## bare Mo(110), reaction HfCl4 → HfCl4* (between the inhibitors) at a full inhibitor layer of 3-hexyne (bound by hexyne → C6H9* + ½ H2; 3.3 per nm²), less one molecule per cell,, 1.54 nm² cell, gas at 10 Pa
transition-state theory on rev-vdW-DF2//r2SCAN+rVV10 results
remark: not checked against measurements; from a constrained structure, not a true saddle; the top may be a constrained point on the way into the layer; with estimated vibrations
log10 k_fwd (k_fwd in s⁻¹, adsorbed reactant) at 250 °C: 9.4

## bare Cu(111), reaction Hf(NMe2)4 → Hf(NMe2)3* + NMe2* (Hf(NMe2)4 = tetrakis(dimethylamido)hafnium) at a full inhibitor layer of iodoethane (bound by EtI → C2H5* + I*; 2.7 per nm²), 1.48 nm² cell, gas at 10 Pa
transition-state theory on rev-vdW-DF2//r2SCAN+rVV10 results
remark: not checked against measurements; an unconfirmed saddle; the inhibitors move aside, over an unknown barrier; with estimated vibrations
log10 k_fwd (k_fwd in s⁻¹, adsorbed reactant) at 250 °C: -7.0

## amorphous Al2O3 with 7.2 OH per 100 Å² of surface, reaction O-[C4H12NSi]* + MoCp2H2 → O-MoH(C5H5)2* + [C4H12NSi]H (MoCp2H2 = bis(cyclopentadienyl)dihydridomolybdenum) at a full inhibitor layer of bis(dimethylamino)dimethylsilane (bound by SiMe2(NMe2)2 + H* → SiC4H12N* + C2H7N; 1.8 per nm²), lateral cell area 1.11 nm², under 10 Pa of gas
transition-state theory on rev-vdW-DF2//r2SCAN+rVV10 results
remark: not checked against measurements; from a constrained structure, not a true saddle; one patch of a glass that a learned potential made; the slab has a lower form; the true top may be higher; with estimated vibrations
log10 k_fwd (k_fwd in s⁻¹, adsorbed reactant) at 250 °C: -16.7

## a-Si3N4 with 4.3 NH2/nm² and 4.3 NH/nm², reaction [CH3O3S]* + Ru(EtCp)2 → EtCp* + [CH3O3S]Ru(EtCp) (Ru(EtCp)2 = bis(ethylcyclopentadienyl)ruthenium) at a full inhibitor layer of methanesulfonic acid (bound by MeSO3H + NH2* → CH3SO3* + NH3; 3.4 per nm²), less one molecule per cell,, lateral cell area 1.16 nm², under 10 Pa of gas
transition-state theory on HSE06-D3(BJ)//r2SCAN+rVV10 results
remark: not checked against measurements; from a constrained structure, not a true saddle; its edge-sharing tetrahedra may be unusually reactive; one patch of a glass that a learned potential made; the slab has a lower form; with estimated vibrations
log10 k_fwd (k_fwd in s⁻¹, adsorbed reactant) at 250 °C: -40.2

## amorphous WO3 with 4.1 OH per nm² (a model of tungsten's native oxide), reaction pyridine → C5H4N* + H* (by C-H scission), 1.46 nm² cell, gas at 10 Pa
transition-state theory on HSE06-D3(BJ)//r2SCAN+rVV10 results
remark: r2SCAN+rVV10 missed its lab check on sticking probabilities; a lower path may exist; one patch of a glass that a learned potential made; with estimated vibrations
log10 k_fwd (k_fwd in s⁻¹, adsorbed reactant) at 250 °C: -12.9

## amorphous HfO2 with 6.7 OH per 100 Å² of surface, reaction O-H* + HfCl4 → O-HfCl3* + HCl at a full inhibitor layer of pyrrole (bound by pyrrole + OH* → C4H4N* + H2O; 3.3 per nm²), lateral cell area 1.19 nm², under 10 Pa of gas
transition-state theory on HSE06-D3(BJ)//r2SCAN+rVV10 results
remark: not checked against measurements; from a constrained structure, not a true saddle; one patch of a glass that a learned potential made; the true top may be higher; with estimated vibrations
log10 k_fwd (k_fwd in s⁻¹, adsorbed reactant) at 250 °C: 3.0

## SiOCH model surface of methylated a-SiO2 (2.8 Si-CH3/nm², 1.4 OH/nm²), reaction O-H* + HfCp(OMe)3 → O-Hf(OMe)3* + CpH (HfCp(OMe)3 = (cyclopentadienyl)trimethoxohafnium), lateral cell area 1.45 nm², under 10 Pa of gas
transition-state theory on rev-vdW-DF2//r2SCAN+rVV10 results
remark: this method missed its lab check on sticking probabilities; one patch of a glass that a learned potential made; the slab may have a lower form; with estimated vibrations
log10 k_fwd (k_fwd in s⁻¹, adsorbed reactant) at 250 °C: 5.8

## TiN (100), bare, reaction EtSH → SH* + C2H5* (EtSH = ethanethiol), lateral cell area 1.16 nm², under 10 Pa of gas
transition-state theory on optB88-vdW//r2SCAN+rVV10 results
remark: r2SCAN+rVV10 missed its lab check on sticking probabilities; a lower path may exist; with estimated vibrations
log10 k_fwd (k_fwd in s⁻¹, adsorbed reactant) at 250 °C: 4.5